Zr2Ta4C5Si [Pm], Mn substituting for Ta (6-fold site), 1 in 8
functional: r2SCAN
substitution energy: 2.51 eV

CoCu₃Sn₆ [#14]
functional: optPBE-vdW
remark: doubtful: it includes the strain energy of another functional's geometry
E_f: 0.07 eV per atom

Co11Pb3Si2 [P4/mmm]
functional: LDA
N(E) within ~0.4 eV of EF: 1.277 states/eV per atom
spin polarization near the Fermi level: -43.80 %
GH: 44.10 GPa
VRH-averaged elastic modulus E: 123.0 GPa
Γ-point frequency of the computational cell's topmost phonon branch: 425.1 cm⁻¹
largest on-site spin moment: 1.286 Bohr magnetons

Cs₃RbC₄O₄ [#38]
functional: revTPSS
remark: doubtful: it includes the strain energy of another functional's geometry
E_f: -0.85 eV per atom

La₂TiN₂S₂ [#139]
functional: SevenNet-l3i5 (machine-learned potential)
mean atomic volume: 17.8 A^3/atom

NiCu [#141], (001) surface plane, 8.7 Å film
functional: HSE06
magnetic moment: 0.41 μB/atom

Ni₂CuIn [#119]
functional: PBEsol
softest optical mode frequency at q = 0 (negative if unstable): 136.5 cm⁻¹

Ta₅Mn₄Fe [#123], (110) surface plane, 8.6 Å film
functional: r2SCAN
remark: doubtful
workfunction: 4.78 eV

Sr₂Zn₄InAl₃ [#115], neutral interstitial Sr (Srᵢ), 30-atom cell
functional: HISS
N(E) within ~0.4 eV of EF: 0.305 states/eV per atom

Ti₂CO, thin film exposing the (110) face, about 8 Å thick, with V for the outermost Ti
functional: r2SCAN
remark: doubtful
workfunction: 4.18 eV

Ni₂InSn [#25], neutral Ni antisite on the Sn site (Ni_Sn) (site 2 of 3), 24-atom cell
functional: r2SCAN
N(E) within ~0.4 eV of EF: 0.517 states/eV per atom
spin polarization near the Fermi level: -18.35 %
total spin magnetic moment of the cell: 3.285 Bohr magnetons
largest on-site spin moment: 1.274 Bohr magnetons

LaAg₃Sb₂ [#164]
functional: HISS
computed VBM–CBM gap: 0.24 eV

Nb₅Mo₄Ru [#123], (101) surface plane, 12.5 Å film
functional: HISS
N(E) within ~0.2 eV of EF: 0.577 states/eV per atom

BaLaAgS₃ [#11]
functional: HISS+SOC
computed smallest valence-to-conduction band gap at the same k-point: 2.688 eV

HfZrBiSb [P-3m1]
functional: HSE12s
computed VBM–CBM gap: 0.00 eV

Sr₂Ni₂Sn₂N [#12]
functional: PBEsol
E_f: -0.57 eV per atom